According to PBEsol, Hg3ZnSeS2Te (Cm) has a volume of 26.6 Å3/atom.

At the PBEsol level, Na4OBrI (I4mm) shows an elastic stiffness coefficient c33 of 41.22 GPa, an elastic stiffness coefficient c44 of 8.60 GPa, a Poisson's ratio (Voigt–Reuss–Hill average) of 0.274, a longitudinal sound velocity vl (polycrystalline) of 3.565 km/s, a polycrystalline transverse sound velocity of 1.988 km/s and a θD from the mean sound velocity of 231.8 K.

At the HSE06 level, Ca4Cd (I4/m) shows a B0 of 20 GPa.

At the r2SCAN level, MgCdSi2P4 (I-4) (+2.4% biaxial strain in the (001) plane) shows a calculated energy band gap of 1.52 eV.

According to HSEsol, Be3ZnSeTe3 (R3m) has a calculated smallest direct gap of 2.387 eV.

At the MACE-MPA-0 (machine-learned potential) level, PtCu2Ga (P4/mmm) shows a VRH shear modulus G of 52.85 GPa, a Hill-averaged Young's modulus of 143.0 GPa, an elastic stiffness coefficient c11 of 204.4 GPa, an elastic stiffness coefficient c12 of 152.1 GPa, an elastic stiffness coefficient c13 of 131.6 GPa and an elastic stiffness coefficient c33 of 220.5 GPa.

At the r2SCAN level, Ti2Ge (P63/mmc) shows a volume of 15.6 Å3/atom.

At the OFR2 level, Ti2C (Cmcm) (same cell size and shape as Ti2O) shows a near-Fermi-level density of states (DOS, window half-width ≈ 0.2 eV) of 0.585 states/eV per atom.

At the PBEsol level, InGa2AlN2P2 (Pm) (remark: without LO-TO splitting) shows a highest optical phonon frequency at Γ of 542 cm⁻¹.

At the rVV10 level, Cu2SiO3 (Cmc21) (-0.8% biaxial strain in the (100) plane) shows a length of lattice vector a of 9.479 Å, a lattice constant b of 6.348 Å, a unit-cell parameter c of 5.278 Å, a crystallographic density Dx of 4.249 g/cm³, a mean NN distance of 1.722 Å and a shortest bond length from Cu to its first coordination sphere of 1.887 Å.

According to LDA, Heusler Pd2InMg has a heat of formation of -0.70 eV atom⁻¹.

At the WC level, Ba2CdTeO6 (R-3) (remark: doubtful: it includes the strain energy of another functional's geometry) shows a heat of formation of -1.96 eV atom⁻¹.